Computed values

When Cd6O8Sn (Fm-3m) is calculated with GGA-PBEsol, the arithmetic mean of the Voigt and Reuss shear moduli is 46.13 GPa, the E_VRH is 123.4 GPa, the c11 is 184.3 GPa, the c12 is 98.45 GPa, the c44 is 48.39 GPa and the Poisson's ratio (Hill) is 0.338.
When PdZn3 (P6_3/mmc) is calculated with optB86b-vdW, the mean atomic volume is 14 Å³ per atom.
We ran DFT-LDA on CGe3Pb2 (Cm) (at 2 GPa) and found that its DOS within ~0.2 eV of EF is 0.136 states/eV per atom.
We ran HSE on FeMn2Zn (P4/mmm) (remark: doubtful: it relaxed to a cell whose proportions differ from the given one's by over 8%) and found that its K0 is 87 GPa.